First-principles data

compound	space group	functional	remark	mixing enthalpy with respect to P-6m2 NbMoN2 and P-6m2 HfMoN2 [meV per atom]
HfNb2Mo3N6	P-62m, No. 189	revPBE	doubtful: it includes the strain energy of another functional's geometry	-10.51
Hf2NbMo3N6	P-62m, No. 189	revPBE	doubtful: it includes the strain energy of another functional's geometry	-16.29